PBEsol run on CaSnS2 [P4/mmm] finished: energy of formation = -1.34 eV per atom
PBEsol run on ZrTi3Ta4Si4 [Amm2] (remark: doubtful: it relaxed to a cell whose proportions differ from the given one's by over 8%) finished: energy of formation = -0.60 eV per atom
MACE-MPA-0+D3(BJ) (machine-learned potential) run on K2BaCd2O4 [C2/m] finished: energy of formation = -1.62 eV per atom
r²SCAN+D3(BJ)-ATM run on Be2CdZnS4 [P3m1] finished: energy of formation = -1.00 eV per atom
r²SCAN+rVV10 run on MgScCuTe3 [P2_1/m] finished: energy of formation = -0.89 eV per atom
MACE-MPA-0 (machine-learned potential) run on ScTiRuFe [F-43m] finished: energy of formation = -0.42 eV per atom
r²SCAN+SOC run on Mg4PtCuGe2 [P-6m2] finished: energy of formation = -0.30 eV per atom
rMS-RPBEl run on YAgSeTe [R-3m] finished: energy of formation = -1.08 eV per atom
MACE-MPA-0 (machine-learned potential) run on TaAu [P4/mmm], 3 + 3 superlattice finished: energy of formation = -0.09 eV per atom
HSE06 run on Mg4NiCu [I422] finished: energy of formation = -0.13 eV per atom
PBEsol run on RuRhGa2 [P4/mmm] finished: energy of formation = -0.55 eV per atom
PBEsol run on LaAuCdGe2 [I-4m2] finished: energy of formation = -0.53 eV per atom
r²SCAN+D4 run on Rb2Zn2OSe2 [C2/m] (remark: doubtful: it includes the strain energy of another functional's geometry) finished: energy of formation = -1.29 eV per atom
PET-OMat-S (machine-learned potential) run on MgCdGe2P4 [I-4] finished: energy of formation = -0.22 eV per atom
HSE06 run on Ti3CuAl2 [P3m1] (remark: doubtful: it includes the strain energy of another functional's geometry) finished: energy of formation = -0.01 eV per atom
rMS-RPBEl run on TiAuCuZn [F-43m] finished: energy of formation = -0.33 eV per atom
WC run on HgZn5Te6 [P3m1] finished: energy of formation = -0.35 eV per atom
vdW-DF-cx run on Al4NP2As [Amm2] (remark: doubtful: it includes the strain energy of another functional's geometry) finished: energy of formation = -0.56 eV per atom
PBEsol run on KNaZn2P2 [P-3m1] finished: energy of formation = -0.43 eV per atom
HSE06 run on Pb4MgS4Se [R-3m] finished: energy of formation = -0.73 eV per atom
TPSS run on W2ZnSe4 [Fd-3m] (remark: doubtful: it includes the strain energy of another functional's geometry) finished: energy of formation = 0.04 eV per atom
RPA@r²SCAN run on NaIH6 [R-3m] (remark: doubtful: it includes the strain energy of another functional's geometry) finished: energy of formation = 0.87 eV per atom
SCAN run on Ba3MoO6 [R-3] (remark: doubtful: it includes the strain energy of another functional's geometry) finished: energy of formation = -2.83 eV per atom
SevenNet-0 (machine-learned potential) run on InGa2AlAs4 [R3m] finished: energy of formation = -0.34 eV per atom
r²SCAN run on KTlS [P3m1] finished: energy of formation = -0.88 eV per atom
MACE-MPA-0 (machine-learned potential) run on YPdCu4 [R3m] finished: energy of formation = -0.32 eV per atom
optPBE-vdW run on Hg2Cd2SeTe3 [Fmm2] finished: energy of formation = -0.27 eV per atom
HSE06 run on CaZnAsN [P4/nmm] finished: energy of formation = -0.36 eV per atom
mBEEF run on MnCo2Pt [P4/mmm] finished: energy of formation = -0.32 eV per atom
MACE-MPA-0 (machine-learned potential) run on Be3Mg3S5Te [P3m1] finished: energy of formation = -1.03 eV per atom
r²SCAN+SOC run on TiGa2Al3 [P-4m2] finished: energy of formation = -0.24 eV per atom
PBEsol run on Y4Te3Se4 [C2/m] finished: energy of formation = -1.58 eV per atom